Within r²SCAN, one monolayer of PbSnS$_{2}$ in the SnS structure type, oriented with Sn,S above and Pb,S below (structural relaxation initialized in a polar state) (remark: not checked against measurements) is found to have a lattice constant along the armchair direction of 4.313 Å, a lattice period along the zigzag axis of 4.104 Å, a thickness measured from the bottom atomic plane to the top atomic plane of 2.91 Å, a polar cation displacement along the armchair direction of 0.319 Å, an in-plane polarization P_2D of 249 pC/m and an electrostatic potential offset of the upper vacuum from the lower vacuum of -0.856 V.

Within r²SCAN, 2D Ge$_{2}$SSe (SnS prototype), top Ge+S, bottom Ge+Se (structural relaxation initialized in a polar state) (remark: not checked against measurements) is found to have a lattice constant along the armchair direction of 4.749 Å, a lattice period along the zigzag axis of 3.640 Å, a thickness measured from the bottom atomic plane to the top atomic plane of 2.61 Å, a polar cation displacement along the armchair direction of 0.706 Å, an in-plane polarization P_2D of 536 pC/m and an electrostatic potential offset of the upper vacuum from the lower vacuum of 0.001 V.